formula, space group, case, method, result
Al2SeS2, "Cc, No. 9", -, r2SCAN+rVV10, volume per atom 22.4 Å³ per atom
Y-Pt-Al compound YPtAl, "P-62m, No. 189", -, r²SCAN, solar-weighted absorptance of a planar surface 43 %; −Re(ε)/Im(ε) at a wavelength of 450 nm 0.00; reflectance (450 nm) 44 %; difference in reflectivity between polarization directions at a wavelength of 450 nm 5 points
Dy-Tl-In compound DyTl2In2, "Cmmm, No. 65", -, r²SCAN, density 10.21 g/cm3; energy above the convex hull of competing phases 56 meV/atom; DOS at EF 0.44 per eV per atom
TiVB4 (titanium vanadium boride), "P6/mmm, No. 191", -, r²SCAN, "r2SCAN electron-phonon resistivity at 300 K in the lowest-resistivity direction 7.61 μΩ·cm; maximum-to-minimum directional resistivity ratio from the r²SCAN functional 1.18; Ziman resistivity ρe-ph at T = 77 K (r²SCAN) 0.31 μΩ·cm; relative temperature coefficient of the electron-phonon resistivity, d(ln ρ)/dT, at 300 K 0.505 % per K; τ_Drude (300 K, r2SCAN) 18.9 fs; r2SCAN plasma frequency 5.68 eV"
Cs-Ir-Bi compound CsIr2Bi2, "I4/mmm, No. 139", "wavelength: 633, thickness: 10", r²SCAN, CIE a* -4; CIELAB b* 6; chroma in the L*a*b* color space 7; solar-weighted absorptance of a planar surface 62 %; daylight transmittance at a film thickness of 10 nm 34 %; bandwidth of hyperbolic dispersion 0.00 eV
Li2SiS3, Cmc21, -, r²SCAN, "maximum electromechanical coupling coefficient k_t² 1.7 %; largest d33 over all crystal orientations 6.6 pC/N; maximum longitudinal piezoelectric stress coefficient 0.29 C/m2; max. clamped-film piezoelectric constant e31,f 0.29 C/m2; maximum longitudinal piezoelectric voltage coefficient 94.8 mV m/N; maximum energy harvesting figure of merit e31,f²/ε 1.3 GPa"
GaN5S5Cl4, P1, -, r2SCAN+D4, ΔEf -0.09 eV per atom
monoclinic GeAs, -, -, r2SCAN+rVV10, lowest optical phonon frequency ω_opt(Γ) 55 cm⁻¹; maximum zone-center phonon frequency with LO-TO splitting 310 cm⁻¹
SrZnF4 (strontium zinc fluoride), "Cmc21, No. 36", -, r²SCAN, "maximum electromechanical coupling coefficient k_t² 2.7 %; largest d33 over all crystal orientations 14.1 pC/N; maximum longitudinal piezoelectric stress coefficient 0.55 C/m2; max. clamped-film piezoelectric constant e31,f 1.07 C/m2; maximum longitudinal piezoelectric voltage coefficient 99.8 mV m/N; maximum energy harvesting figure of merit e31,f²/ε 9.3 GPa"
YPtSi (yttrium platinum silicide), "I41md, No. 109", -, r²SCAN, calculated bandgap 0.00 eV
Ca2MgP2 (calcium magnesium phosphide), "Pnma, No. 62", -, r2SCAN+rVV10, net magnetic moment μ 0.00 μ_B/atom
Li2PdP (lithium palladium phosphide), "F-43m, No. 216", -, "a learned potential, on a structure that the potential relaxed and DFT didn't", "volume after relaxation with a machine-learning interatomic potential instead of DFT 12.42 Å³ per atom; E_f (MLIP energy and geometry, not DFT-relaxed) -0.666 eV per atom; MLP-predicted formation energy with respect to competing phases for a structure relaxed by the MLP only, without DFT 66 meV/atom"
Os2AlSi (osmium aluminum silicide), "P21, No. 4", -, r²SCAN, ΔEf -0.38 eV per atom
Pd-Cd-Pb compound Pd3CdPb2, "P6/mmm, No. 191", -, "phonons alone in PBEsol, at 300 K", electron λ_mfp(300 K) 6.0 nm
BaPtSb, P-6m2, element: Sb, "r2SCAN+rVV10, harmonic", RMS displacement of Sb along one axis at 298 K (r2SCAN+rVV10) 0.106 Å
Ag2TaNbO6 (silver tantalum niobium oxide), "P21/c, No. 14", -, r²SCAN, volume per atom 12.2 Å³ per atom
Li2CuSi, F-43m, -, r²SCAN, density 3.58 g/cm3; energy above the convex hull of competing phases -15 meV/atom; atomisation energy per atom 3.21 eV per atom; DOS at EF 0.25 per eV per atom
YTaB4, P6/mmm, -, r²SCAN, density 8.39 g/cm3; energy above the convex hull of competing phases -51 meV/atom; atomisation energy per atom 6.93 eV per atom; DOS at EF 0.15 per eV per atom
NbPO5, "P-1, No. 2", nonmagnetic calculation, r²SCAN, density 3.34 g/cm3; atomisation energy per atom 6.08 eV per atom
Th3CTe, "Cmcm, No. 63", -, r²SCAN, net magnetic moment μ 0.00 μ_B/atom
Ba-Mg compound BaMg2, "Fd-3m, No. 227", -, PBEsol, Allen–Dynes logarithmic average frequency 9.1 meV; intrinsic London penetration depth 79 nm; coherence length ξ of the defect-free superconductor 46 nm; superconducting gap variation over the Fermi surface 23 %; λep⟨(ħω)²⟩ 132 meV²
Ru2TaSn, I4/mmm, -, r²SCAN, density 12.97 g/cm3; energy above the convex hull of competing phases 26 meV/atom; atomisation energy per atom 6.27 eV per atom; DOS at EF 0.37 per eV per atom
Mg-Au compound MgAu2, "Cmcm, No. 63", -, r²SCAN, ΔEf -0.47 eV per atom
ZnSiAs2, "Pna21, No. 33", -, r²SCAN, average electron effective mass 0.35 m_e